DFT results

Crystal  Symmetry  System  Method  Remark  Result
orthorhombic perovskite NdLuO<sub>3</sub>  -  (100)-oriented surface  band alignment (HSE06, as a correction to r²SCAN)  about 0.4 eV less on a face of like energy; 4f levels left out  barrier for electrons from InP by HSE06 3.80 eV
Sr4La2Bi2Mg3NiTa2Sb2O24  P-1  (011) surface, against: InP  band alignment (HSE06, as a correction to r²SCAN)  from the mean of two faces 1.0 eV apart; about 1.5 eV less on a face of like energy  barrier for electrons from InP by HSE06 3.62 eV
LiNbO3-type magnesium metastannate  -  (11-20)-oriented surface, against: InP  band alignment (HSE06, as a correction to r²SCAN)  -  barrier for electrons from InP by HSE06 -0.69 eV; barrier for holes from InP by HSE06 3.48 eV; limiting barrier from InP by HSE06 -0.69 eV
Bi2 La2 Ni1 O24 Sr4 Ta4 Zn3  P-1, #2  (010)-oriented surface, against: InP  band alignment (HSE06, as a correction to r²SCAN)  -  barrier for electrons from InP by HSE06 3.55 eV; barrier for holes from InP by HSE06 -0.21 eV; limiting barrier from InP by HSE06 at the most stable face -0.21 eV
orthorhombic perovskite neodymium scandium oxide  -  (100)-oriented surface, against: InP  band alignment (HSE06, as a correction to r²SCAN)  4f levels left out  barrier for electrons from InP by HSE06 3.31 eV; barrier for holes from InP by HSE06 1.49 eV; limiting barrier from InP by HSE06 at the most stable face 1.49 eV
I2 Na2 Sr1 Te1  Ibam, #72  (110)-oriented surface, against: InP  band alignment (HSE06, as a correction to r²SCAN+rVV10)  -  barrier for electrons from InP by HSE06 2.51 eV; barrier for holes from InP by HSE06 -0.31 eV; limiting barrier from InP by HSE06 -0.31 eV
Bi6 Ca1 O20 P4  P-1, #2  (001)-oriented surface, against: InP  band alignment (HSE06, as a correction to r²SCAN)  about 1.2 eV less on a face of like energy  barrier for electrons from InP by HSE06 2.58 eV
yttrium hafnate pyrochlore  -  (211)-oriented surface, against: InP  band alignment (HSE06, as a correction to r²SCAN)  -  barrier for electrons from InP by HSE06 3.23 eV; barrier for holes from InP by HSE06 0.21 eV; limiting barrier from InP by HSE06 at the most stable face 0.21 eV
Hf2 O6 Zr1  P2<sub>1</sub>/c, #14  (001)-oriented surface, against: InP  band alignment (HSE06, as a correction to r²SCAN)  -  barrier for electrons from InP by HSE06 1.31 eV; barrier for holes from InP by HSE06 2.73 eV; limiting barrier from InP by HSE06 1.31 eV
HfZrO<sub>4</sub> (hafnium zirconate)  P-1, #2  (11-1)-oriented surface, against: InP  band alignment (HSE06, as a correction to r²SCAN)  -  barrier for electrons from InP by HSE06 1.70 eV; barrier for holes from InP by HSE06 2.32 eV; limiting barrier from InP by HSE06 at the most stable face 1.70 eV